Computed values

NaLi5Sn4 (R3m), r2SCAN structure by HSE06 → ρ₀λ product along a (constant mean free path approximation) 35.5 ×10⁻¹⁶ Ω m², ρ₀λ product along c (constant mean free path approximation) 37.9 ×10⁻¹⁶ Ω m², ρλ product (constant mean free path, from the direction-averaged conductivity) 36.3 ×10⁻¹⁶ Ω m²
neutral N atom interacting with a neutral Ta atom in vacuum, lowest-energy state found, with respect to the isolated atoms by scalar-relativistic MP2 (remark: not checked against measurements) → interaction potential at an internuclear distance of 0.5 Å 758.2 eV, interaction potential at an internuclear distance of 0.6 Å 416.9 eV
β-Si3N4(0001) surface terminated with 6.0 NH2 and 6.0 NH per nm², band of the C-H stretch of CH2 bonded to C and N (the lower in wavenumber of 2 such; 4 modes per cell) at the reacting site after the step N-H* + Hf(NEtMe)4 → N-Hf(NEtMe)3* + HNEtMe, cell area 1.5 nm² by PBEsol (remark: such values missed their lab check in r2SCAN+rVV10; the product may have lower forms) → intensity-weighted centroid of the harmonic frequencies 2805 cm-1
the gas-phase reaction Ru(dmbd)(CO)2 + Si(OH)(NH2)3 → RuH(OSi(NH2)3)(dmbd)(CO)2, second reactant: a molecular model of a silanol on nitride; surface modeled: silicon nitride; dmbd: 2,3-dimethylbutadiene by ωB97M-V//ωB97X-D3(BJ) → Eckart tunneling correction factor for the highest transition state at 100 °C 2.9, Eckart tunneling correction factor for the highest transition state at 200 °C 1.9, Eckart tunneling correction factor for the highest transition state at 300 °C 1.5, Eckart tunneling correction factor for the highest transition state at 400 °C 1.3
W (110), bare, reaction [S]* + SiH2(NEt2)2 → NEt2* + [S]SiH2(NEt2) (SiH2(NEt2)2 = bis(diethylamino)silane) at a full inhibitor layer of butanethiol (bound by BuSH → C4H9* + S* + ½ H2; 2.7 per nm²), supercell area 1.48 nm², p_gas = 10 Pa by transition-state theory on rev-vdW-DF2//r2SCAN+rVV10 (remark: not checked against measurements; from a constrained structure, not a true saddle; the final products' energy is unknown; with estimated vibrations) → log10(net TOF / s⁻¹) at 150 °C, without competing reactions -31.1, log10(net TOF / s⁻¹) at 250 °C, without competing reactions -25.9, log10(net TOF / s⁻¹) at 350 °C, without competing reactions -22.3
Ru(EtCp)(dmpd) adsorbed on Ru(0001) precovered with 0.6 dmpd per nm², 1.59 nm² cell, dmpd: 2,4-dimethylpentadienyl by r2SCAN+rVV10//rev-vdW-DF2 (remark: the same calculation in rev-vdW-DF2 missed its lab check on clean surfaces) → E_ads (negative if bound) -1.62 eV
the reaction TiI4* + AlH2* → AlH2I* + TiI3* on Al-terminated γ-TiAl(110) by rev-vdW-DF2 (remark: this method missed its lab check; an adsorbed state has a lower form, perhaps behind a barrier; the path may rise further; only an estimate, as no saddle converged; the top lies below the separated reactants or products) → ΔE‡ from the separately adsorbed reactants -0.02 eV
gas-phase electron-impact dissociative ionization RuI(CO)2 + e⁻ → I⁺ + Ru(CO)2 + 2e⁻ by CCSD(T)//ωB97X-D3(BJ) (remark: not checked against measurements; includes a large, rough spin-orbit shift) → thermodynamic energy threshold E_thr at 0 K 12.94 eV
2H-molybdenum disulfide (P63/mmc), C replacing S, 2H polytype, at the measured lattice, charge 0, C3v symmetry, local vibrational mode: the 2nd highest of 2 by r2SCAN → harmonic frequency ω 610 cm-1, vibrational frequency in the harmonic approximation with the defect's C labelled as ¹³C rather than ¹²C 590 cm-1
native copper oxide, modeled as Cu2O(100) with 5.6 bridging OH groups per nm², versus amorphous SiO2 with 4.1 OH groups per nm², initial uptake of tetrakis(dimethylamido)zirconium with no inhibitor, under 10 Pa of precursor by transition-state theory on rev-vdW-DF2//r2SCAN+rVV10 (no better than guessing on published processes) (remark: this method missed its lab check on sticking probabilities; first steps on ideal surfaces, not a film's selectivity; one patch of a glass that a learned potential made; the slab has a lower form; this approach missed its lab check on selectivity; uptake on SiO2 may be too high; uptake on oxidised Cu may be too high) → lg of the uptake rate on surface-oxidised Cu relative to that on SiO2, at 150 °C 0.0, lg of the uptake rate on surface-oxidised Cu relative to that on SiO2, at 250 °C 0.0, lg of the uptake rate on surface-oxidised Cu relative to that on SiO2, at 350 °C 0.0
bare (0001)-oriented cobalt surface, ordered monolayer of the sulfonic acid C4H10O3S (R-SO3H → RSO3* + ½ H2, R = butyl), molecular coverage 4.76 nm⁻², 1 per periodic cell by optB88-vdW on rev-vdW-DF2 geometries (remark: not checked against measurements) → monolayer formation energy per molecule from the uncoated substrate and the vapor (negative values favorable) -1.87 eV
second intermediate in the aqueous cleavage of the Si-Si bond of Si(SiH3)2(OH)-SiH3 (a cluster model of silicon) by OH⁻, 1 further explicit water, etchant at 1 mol/L, associative path; at this point: with the bond broken and a new group on the center by ωB97M-V/SMD//B3LYP-D4 → IAO atomic charge at the Si centre 1.06 e, charge of the departing Si atom in the intrinsic atomic orbital basis -0.26 e
Al(CH2CHCH2)Cl2 adsorbed on CoAl(110) exposing both Al and Co atoms by detailed balance with unit sticking on optB88-vdW//rev-vdW-DF2 (remark: the same calculation in rev-vdW-DF2 missed its lab check on binding energies; some starts fell apart, so it may be short-lived) → log10(k_des/s⁻¹) at 200 °C -10.7, log10(k_des/s⁻¹) at 300 °C -5.5, log10(k_des/s⁻¹) at 400 °C -1.9
gas-phase dissociative ionization e⁻ + SnCl3(OEt) → SnCl3⁺ + OEt + 2 e⁻ by r2SCAN-D4//ωB97X-D3(BJ) (remark: not checked against measurements; a structure keeps a stray imaginary mode) → thermodynamic energy threshold E_thr at 0 K 11.58 eV
neutral He atom interacting with a neutral Cr atom in vacuum, lowest-energy state found, with respect to the isolated atoms by scalar-relativistic ωB97M-V (remark: not checked against measurements) → interaction potential at an internuclear distance of 0.05 Å 9666.8 eV, interaction potential at an internuclear distance of 0.07 Å 6129.8 eV, interaction potential at an internuclear distance of 0.1 Å 3634.5 eV, interaction potential at an internuclear distance of 0.125 Å 2567.6 eV, interaction potential at an internuclear distance of 0.15 Å 1909.5 eV, interaction potential at an internuclear distance of 0.2 Å 1154.7 eV
uncovered Pd(111) surface, etch step CH3F(g) → CH3 (on 1 Pd) + F (on 3 Pd) (CH3F breaking its C-F bond), 1.05 nm² surface cell by r2SCAN+rVV10 (remark: r2SCAN+rVV10's magnetism here may be an artefact) → Bader charge on the reacting C atom in the transition state 0.08 e, Bader charge on the reacting F atom in the transition state -0.59 e
dissociation AlH(acac)* → AlH* + acac* on the Al/Sc-terminated Al3Sc(111) surface, acac: acetylacetonate by optB88-vdW//rev-vdW-DF2 (remark: this method puts whole depositions too far uphill) → reaction energy for separately adsorbed reactants and products 0.13 eV
gas-phase dissociative ionization e⁻ + Ga(NMe2)2 → Ga(NMe2) + NMe2⁺ + 2 e⁻ by PBE0-D3(BJ)//ωB97X-D3(BJ) (remark: not checked against measurements; a ground state's spin is unsure; the ion is taken intact, though it has a lower isomer) → thermodynamic energy threshold E_thr at 0 K 9.69 eV
gaseous MoO(OH), name: hydroxooxomolybdenum by B2GP-PLYP-D3(BJ)//ωB97X-D3(BJ) (remark: the doublet is spin-contaminated, so the true gap may differ much) → electronic energy of the doublet relative to the quartet 0.55 eV
CO(ads) on O-precovered Mo(110) with an O areal density of 6.2 × 10^14 cm⁻², surface cell area 1.12 nm² by r2SCAN+rVV10//rev-vdW-DF2 (remark: the same calculation in rev-vdW-DF2 missed its lab check on clean surfaces) → E_ads (negative if bound) -1.84 eV, E_ads − E_ads(clean surface), positive if weaker 0.32 eV
gas-phase reaction Mo2O2Cl8 → 2 MoOCl4 by RPBE//PBE0-D3(BJ) (remark: not checked against measurements) → 298 K dissociation enthalpy -32.1 kJ mol⁻¹
Σ3 (111)[1-10] symmetric tilt grain boundary in diamond-cubic Si by RPA (remark: not checked against measurements; a coarse k-mesh) → interfacial energy of the grain boundary 0.028 J/m²
AlN (aluminum nitride), Os replacing Al, charge-state-specific ground-state geometry by DD-r2SCAN (remark: not checked against measurements) → defect relaxation volume for q = 0 4.7 Å³, slope of the defect formation energy versus biaxial strain in the (001) plane (tensile positive) for charge state 0 -211 meV/%, strain sensitivity of the defect formation energy under [100] uniaxial tensile stress, signed minimum over orientations (q = 0) -94 meV/%, strain derivative of the defect formation energy for uniaxial stress along [100] (tensile strain positive), charge state 0, maximum over defect orientations -38 meV/%
Ag (silver) (Fm-3m), substitutional As on the Ag site at the (111) intrinsic stacking fault by r2SCAN (VASP) (remark: this method missed its lab check) → Δγ per 1% of sites (dilute random solution estimate) -2.9 mJ/m²
clean C54 TiSi2(001) surface, C atom (bonded to H, 2 C and Pt, and to Ti of the surface) of intact adsorbed Pt(MeCp)Me3, adsorbed at an areal density of 0.64/nm² by PBEsol ΔSCF on r2SCAN+rVV10 geometries (remark: not checked against measurements; the thin slab distorts; the surface is metastable, as it has a lower form; partly dissociated, with a bond stretched by over 18%; at best metastable, as a reacted form is lower) → core-level C 1s binding-energy shift (relative to C bonded to H, 2 C and Pt in gaseous Pt(MeCp)Me3, 1.43, 1.43 and 2.33 Å from its heavy neighbours, after adding the adsorbate-free surface's work function) -1.68 eV
gas-phase dissociation Zn(allyl)Me⁻ → ZnMe + allyl⁻ by ωB97M-V//ωB97X-D3(BJ) (remark: not checked against measurements; the ion is at best metastable) → 0 K dissociation energy 1.67 eV
zinc-blende GaAs (F-43m), Si on Ga's site, charge +1, no free-carrier scattering, 1e20 defects/cm³ by PBEsol (partly with r2SCAN force constants) + T-matrix and Boltzmann transport (remark: the same calculation in r2SCAN missed its lab check on dopants that give free carriers) → lattice thermal conductivity at 300 K with defect scattering from the mass difference only 32.6 W m⁻¹ K⁻¹
amorphous SiO2 with 4.1 OH per nm², reaction O-[C4H12NSi]* + Zr(NMe2)4 → O-Zr(NMe2)3* + [C4H12NSi]NMe2 (Zr(NMe2)4 = tetrakis(dimethylamido)zirconium) at a full inhibitor layer of bis(dimethylamino)dimethylsilane (bound by SiMe2(NMe2)2 + H* → SiC4H12N* + C2H7N; 2.1 per nm²), 1.45 nm² cell by r2SCAN+rVV10 (remark: an unconfirmed saddle; one patch of a glass that a learned potential made; the slab has a lower form) → reacting Si-N distance at the transition state 2.56 Å, reacting Zr-O distance at the transition state 2.86 Å, reacting Si-O distance at the transition state 1.75 Å, reacting Zr-N distance at the transition state 2.18 Å
Si-terminated hexagonal MoSi2(10-11) with adsorbed MoI3 by r2SCAN+rVV10//rev-vdW-DF2 (remark: the same calculation in rev-vdW-DF2 missed its lab check on binding energies; the surface itself rearranges; some starts fell apart, so it may be short-lived) → harmonic-oscillator adsorption free energy at 10 Pa, 200 °C -2.88 eV, harmonic-oscillator adsorption free energy at 10 Pa, 300 °C -2.58 eV, harmonic-oscillator adsorption free energy at 10 Pa, 400 °C -2.28 eV
gas-phase dissociative ionization e⁻ + 1-C4H8 → CH3CHCHCH2⁺ + H + 2 e⁻, parent molecule: 1-butene by CCSD(T)//ωB97X-D3(BJ) → thermodynamic energy threshold E_thr at 0 K 11.02 eV
wet-etch step in which aqueous H2O2 breaks the Si-O bond of the SiO2 cluster model Si(OH)2F-OSi(OH)3 while keeping its own O-O bond, 3 extra explicit H2O, [etchant] = 1 M, associative pathway by r2SCAN-D4/SMD//B3LYP-D4 (remark: this method missed its lab check; the change with temperature is unreliable) → log10 of the reaction rate per bond in 1/s from the Eyring equation at 80 °C with 1 M etchant 0.8
amorphous In-Ga oxide (In:Ga = 3:1), O atom (neighbours Ga at 1.83 Å (which has 4 O), In at 2.09 Å (5 O), In at 2.15 Å (5 O); 3.02 Å from the defect) at an O vacancy (charge 0; the missing O was bonded to 3 In and 1 Ga; nearest metals Ga at 1.5 Å, In at 1.8 Å, In at 2.4 Å, In at 3.3 Å and Ga at 3.3 Å), 1 eV broadening, energy scale calibrated to ZnO's measured peak by r2SCAN with a full core hole (remark: not checked against measurements; a learned potential made the glass) → σ_peak (O K-edge absorption, 1st of 2 peaks) 0.79 Mb, O K-edge XAS intensity at the top of peak 2 of 2 (as a cross section) 0.92 Mb